amorphous SiBCN (hydrogen content 8 at.%, cell composition Si$_{28}$B$_{24}$N$_{54}$C$_8$H$_{10}$), reaction B-N + H2 → B-H + H-N of one molecule with one B-N bond, at one 1.46 Å bond picked as typical, with the attacked B bonded to 2 N and 1 C, and the leaving N to 2 B and 1 Si at angles of 113° and 137° to the bond, at the transition state by r2SCAN+rVV10 (remark: the glass is a bond-switching model; other bonds change too) → Bader atomic charge Q of the attacked boron centre 2.05 e, Bader charge on the leaving N atom -2.01 e, QTAIM charge of the molecule's attacking H atom -0.41 e, partial charge (Bader) on the transferred H 0.19 e